β-SiC, Zn_i defect, q = +2, defect density 1×10²⁰ cm⁻³, without phonon-carrier scattering / PBEsol (partly with r2SCAN force constants) + T-matrix and Boltzmann transport (remark: the same calculation in r2SCAN missed its lab check on dopants that give free carriers; the defect's scattering is probably a little low; may not be converged in the phonon mesh) / lattice thermal conductivity at 300 K with defect scattering from force-constant changes only (defect mass neglected): 279 W m-1 K-1